First-principles data

Calculations on the dissociation of adsorbed COOH into adsorbed CO2 and H on Ir(100) with r2SCAN+rVV10//rev-vdW-DF2 (remark: not checked against measurements) yield a reaction energy (each species adsorbed separately) of 0.10 eV. Calculations on the reaction Hf(NH2)CpCl* → Hf(NH2)(Cp)* + Cl* on Hf/N-terminated HfN(100) with optB88-vdW//rev-vdW-DF2 (remark: this method puts whole depositions too far uphill) yield a reaction energy (each species adsorbed separately) of 0.09 eV. Calculations on the etch step *GaCl2 + *N + HF(g) + HF(g) → *GaCl2-F + *N-H + HF(g), where F is shared with Ga and Ga (HF splitting its H-F bond over GaCl2 and N, with a second HF as the proton's relay) on GaN(0001) with 0.75 ML Cl (relative to top-layer Ga) (lateral cell area of 1.05 nm²) with RPBE//r2SCAN+rVV10 (remark: not checked against measurements; other bonds change too; the polar slab has an unscreened field) yield a reaction energy (from the separated reactants to the separated products, at the best site found) of 1.21 eV. Calculations on NH3* → NH2* + H* on Rh(111) at a MeCp precoverage of 1.9 nm⁻² (simulation cell of 1.57 nm² in the surface plane) with RPBE//rev-vdW-DF2 (remark: not checked against measurements) yield a reaction energy (each species adsorbed separately) of 0.16 eV. Calculations on the reaction Al(Me-amd)(C2H5)2* → Al(Me-amd)(C2H5)* + C2H5* on Al/Cu-terminated η2-CuAl(001) (axes b < c < a) (Me-amd: N,N'-dimethylacetamidinate) with rev-vdW-DF2 (remark: this method puts whole depositions too far uphill) yield a reaction energy (each species adsorbed separately) of -0.98 eV. Calculations on SiH3SiH2SiH2* → SiH3SiH2* + SiH2* on the Si-terminated HfSi(210) surface (b < c < a) with optB88-vdW//rev-vdW-DF2 (remark: not checked against measurements; an adsorbate has partly split) yield a reaction energy (each species adsorbed separately) of -0.25 eV. With HSE06-D3(BJ)//r2SCAN+rVV10, we obtain for the ligand transfer Cl* + Hacnac → acnac* + HCl (acnac = 4-iminopent-2-en-2-olate), which hands acnac to a top Cu atom (originally bonded to 3 Cl) on (110)-oriented CuCl surface (lateral cell area of 1.60 nm²) (remark: not checked against measurements; the product has a lower form; the whole slab distorted, so it may not be the real surface) a reaction energy (from the separated reactants to the separated products) of 1.68 eV. With RPBE//rev-vdW-DF2, we obtain for the reaction Mo((CH3)3CN)2(NH3)* → Mo((CH3)3CNH)((CH3)3CN)(NH2)* on Mo/N-terminated β-Mo2N(001) (remark: this method puts whole depositions too far uphill; the program warned about an electronic state) a reaction energy (each species adsorbed separately) of -0.18 eV. With PBE0-D3(BJ) on r2SCAN+rVV10 geometries, we obtain for the reaction Si-Si + CH3OH → Si-OCH3 + H-Si of one molecule with one Si-Si bond in hydrogenated amorphous silicon carbide (SiC:H) with 42% H (modelled as Si40C44H60) (at one 2.39 Å bond picked for a low transition state, with the attacked Si bonded to 2 C and 2 Si, and the leaving Si to 1 H, 2 C and 1 Si at angles of 98°, 116° and 116° to the bond) (remark: the same calculation in r2SCAN+rVV10 missed its lab check on reaction energies; the glass is a bond-switching model) a reaction energy (from the free gas and the empty glass, negative if favourable) of -0.26 eV. Calculations on Ni(tmeda)Cl2* + AlI3* → Ni(tmeda)Cl* + AlClI3* on Ni2Al3(10-11) (Al-terminated) (tmeda: tetramethylethylenediamine) with rev-vdW-DF2 (remark: this method puts whole depositions too far uphill; an adsorbate has partly split) yield a reaction energy (each species adsorbed separately) of -0.08 eV. Calculations on the reaction Cu(Cp)* + O* → Cu(cyclo[CCHCHCHCH])* + OH* on Cu(111) with optB88-vdW//rev-vdW-DF2 (remark: this method puts whole depositions too far uphill; an adsorbate's ring lies on the surface, and has nearly left its metal) yield a reaction energy (each species adsorbed separately) of 0.24 eV. Calculations on the reaction Ru(acac)2(CO)2* → Ru(acac)2(CO)* + CO* on Al-terminated RuAl(100) (acac: acetylacetonate) with optB88-vdW//rev-vdW-DF2 (remark: this method puts whole depositions too far uphill) yield a reaction energy (each species adsorbed separately) of -0.55 eV.